wurtzite AlN in P63mc, Ge on Al's site, charge -1, no free-carrier scattering, 1e20 defects/cm³ by HSE06 (partly with r2SCAN force constants) + T-matrix and Boltzmann transport (remark: the same calculation in r2SCAN missed its lab check on dopants that give free carriers; the defect's scattering is probably a little low) -> mean phonon-defect scattering rate τ⁻¹ at 2 THz from the force-constant perturbation VK alone 7.1 ns⁻¹, mean phonon-defect scattering rate τ⁻¹ at 3 THz from the force-constant perturbation VK alone 160 ns⁻¹, mean phonon-defect scattering rate τ⁻¹ at 4 THz from the force-constant perturbation VK alone 290 ns⁻¹, mean phonon-defect scattering rate τ⁻¹ at 6 THz from the force-constant perturbation VK alone 77 ns⁻¹, mean phonon-defect scattering rate τ⁻¹ at 8 THz from the force-constant perturbation VK alone 110 ns⁻¹, mean phonon-defect scattering rate τ⁻¹ at 12 THz from the force-constant perturbation VK alone 120 ns⁻¹
3C-SiC in F-43m, Pt on C's site, neutral, 1e20 defects/cm³ by r2SCAN + T-matrix and Boltzmann transport (remark: this method missed its lab check) -> mean phonon-defect scattering rate τ⁻¹ at 2 THz from the force-constant perturbation VK alone 0.13 ns⁻¹, mean phonon-defect scattering rate τ⁻¹ at 3 THz from the force-constant perturbation VK alone 0.78 ns⁻¹, mean phonon-defect scattering rate τ⁻¹ at 4 THz from the force-constant perturbation VK alone 3.3 ns⁻¹, mean phonon-defect scattering rate τ⁻¹ at 6 THz from the force-constant perturbation VK alone 47 ns⁻¹, mean phonon-defect scattering rate τ⁻¹ at 8 THz from the force-constant perturbation VK alone 160 ns⁻¹, mean phonon-defect scattering rate τ⁻¹ at 12 THz from the force-constant perturbation VK alone 98 ns⁻¹
α-aluminium oxide, Sb(Al) defect, charge -2, Sb relaxed off the site, no free-carrier scattering, 1e20 defects/cm³ by HSE06 (partly with r2SCAN force constants) + T-matrix and Boltzmann transport (remark: the same calculation in r2SCAN missed its lab check on dopants that give free carriers; the defect's scattering is probably a little low; the change in the bonds probably reaches beyond the atoms calculated) -> mean phonon-defect scattering rate τ⁻¹ at 2 THz from the force-constant perturbation VK alone 2.9 ns⁻¹, mean phonon-defect scattering rate τ⁻¹ at 3 THz from the force-constant perturbation VK alone 16 ns⁻¹, mean phonon-defect scattering rate τ⁻¹ at 4 THz from the force-constant perturbation VK alone 62 ns⁻¹, mean phonon-defect scattering rate τ⁻¹ at 6 THz from the force-constant perturbation VK alone 350 ns⁻¹, mean phonon-defect scattering rate τ⁻¹ at 8 THz from the force-constant perturbation VK alone 250 ns⁻¹, mean phonon-defect scattering rate τ⁻¹ at 12 THz from the force-constant perturbation VK alone 290 ns⁻¹
alpha-gallia in R-3c, P(O) defect, charge -1, no free-carrier scattering, 1e20 defects/cm³ by HSE06 (partly with r2SCAN force constants) + T-matrix and Boltzmann transport (remark: the same calculation in r2SCAN missed its lab check on dopants that give free carriers; the defect's scattering is probably a little low) -> mean phonon-defect scattering rate τ⁻¹ at 1.5 THz from the force-constant perturbation VK alone 8.4 ns⁻¹, mean phonon-defect scattering rate τ⁻¹ at 2 THz from the force-constant perturbation VK alone 56 ns⁻¹, mean phonon-defect scattering rate τ⁻¹ at 3 THz from the force-constant perturbation VK alone 190 ns⁻¹, mean phonon-defect scattering rate τ⁻¹ at 4 THz from the force-constant perturbation VK alone 130 ns⁻¹, mean phonon-defect scattering rate τ⁻¹ at 6 THz from the force-constant perturbation VK alone 130 ns⁻¹, mean phonon-defect scattering rate τ⁻¹ at 8 THz from the force-constant perturbation VK alone 170 ns⁻¹
elemental silicon, S(Si) defect, charge +1, 1 unpaired electron, no free-carrier scattering, 1e20 defects/cm³ by r2SCAN + T-matrix and Boltzmann transport (remark: this method missed its lab check on dopants that give free carriers; leaves out scattering by the defect's spin or reorientation) -> mean phonon-defect scattering rate τ⁻¹ at 1 THz from the force-constant perturbation VK alone 1.7 ns⁻¹, mean phonon-defect scattering rate τ⁻¹ at 1.5 THz from the force-constant perturbation VK alone 14 ns⁻¹, mean phonon-defect scattering rate τ⁻¹ at 2 THz from the force-constant perturbation VK alone 130 ns⁻¹, mean phonon-defect scattering rate τ⁻¹ at 3 THz from the force-constant perturbation VK alone 160 ns⁻¹, mean phonon-defect scattering rate τ⁻¹ at 4 THz from the force-constant perturbation VK alone 98 ns⁻¹, mean phonon-defect scattering rate τ⁻¹ at 6 THz from the force-constant perturbation VK alone 110 ns⁻¹
zinc-blende InP in F-43m, Mg on In's site, charge -1, no free-carrier scattering, 1e20 defects/cm³ by HSE06 (partly with r2SCAN force constants) + T-matrix and Boltzmann transport (remark: the same calculation in r2SCAN missed its lab check on dopants that give free carriers; the defect's scattering is probably a little low; the change in the bonds probably reaches beyond the atoms calculated) -> mean phonon-defect scattering rate τ⁻¹ at 0.5 THz from the force-constant perturbation VK alone 0.013 ns⁻¹, mean phonon-defect scattering rate τ⁻¹ at 1 THz from the force-constant perturbation VK alone 0.28 ns⁻¹, mean phonon-defect scattering rate τ⁻¹ at 1.5 THz from the force-constant perturbation VK alone 2.9 ns⁻¹, mean phonon-defect scattering rate τ⁻¹ at 2 THz from the force-constant perturbation VK alone 13 ns⁻¹, mean phonon-defect scattering rate τ⁻¹ at 3 THz from the force-constant perturbation VK alone 18 ns⁻¹
gallium(III) arsenide, Sn(Ga) defect, charge +1, no free-carrier scattering, 1e20 defects/cm³ by PBEsol (partly with r2SCAN force constants) + T-matrix and Boltzmann transport (remark: the same calculation in r2SCAN missed its lab check on dopants that give free carriers; the defect's scattering is probably a little low) -> mean phonon-defect scattering rate τ⁻¹ at 0.5 THz from the force-constant perturbation VK alone 0.0017 ns⁻¹, mean phonon-defect scattering rate τ⁻¹ at 1 THz from the force-constant perturbation VK alone 0.037 ns⁻¹, mean phonon-defect scattering rate τ⁻¹ at 1.5 THz from the force-constant perturbation VK alone 0.38 ns⁻¹, mean phonon-defect scattering rate τ⁻¹ at 2 THz from the force-constant perturbation VK alone 5.8 ns⁻¹, mean phonon-defect scattering rate τ⁻¹ at 3 THz from the force-constant perturbation VK alone 3.6 ns⁻¹, mean phonon-defect scattering rate τ⁻¹ at 4 THz from the force-constant perturbation VK alone 0.50 ns⁻¹
zinc blende boron nitride, C(N) defect, charge -1, no free-carrier scattering, 1e20 defects/cm³ by r2SCAN + T-matrix and Boltzmann transport (remark: this method missed its lab check on dopants that give free carriers; the defect's scattering is probably a little low) -> mean phonon-defect scattering rate τ⁻¹ at 3 THz from the force-constant perturbation VK alone 0.00098 ns⁻¹, mean phonon-defect scattering rate τ⁻¹ at 4 THz from the force-constant perturbation VK alone 0.0039 ns⁻¹, mean phonon-defect scattering rate τ⁻¹ at 6 THz from the force-constant perturbation VK alone 0.027 ns⁻¹, mean phonon-defect scattering rate τ⁻¹ at 8 THz from the force-constant perturbation VK alone 0.092 ns⁻¹, mean phonon-defect scattering rate τ⁻¹ at 12 THz from the force-constant perturbation VK alone 0.47 ns⁻¹, mean phonon-defect scattering rate τ⁻¹ at 16 THz from the force-constant perturbation VK alone 2.5 ns⁻¹
zinc-blende GeSi in F-43m, Ca on Si's site, ordered model, charge -2, Ca relaxed off the site, no free-carrier scattering, 1e20 defects/cm³ by r2SCAN + T-matrix and Boltzmann transport (remark: this method missed its lab check on dopants that give free carriers; the real, disordered material conducts heat much less well) -> mean phonon-defect scattering rate τ⁻¹ at 0.5 THz from the force-constant perturbation VK alone 0.073 ns⁻¹, mean phonon-defect scattering rate τ⁻¹ at 1 THz from the force-constant perturbation VK alone 1.4 ns⁻¹, mean phonon-defect scattering rate τ⁻¹ at 1.5 THz from the force-constant perturbation VK alone 15 ns⁻¹, mean phonon-defect scattering rate τ⁻¹ at 2 THz from the force-constant perturbation VK alone 200 ns⁻¹, mean phonon-defect scattering rate τ⁻¹ at 3 THz from the force-constant perturbation VK alone 130 ns⁻¹, mean phonon-defect scattering rate τ⁻¹ at 4 THz from the force-constant perturbation VK alone 97 ns⁻¹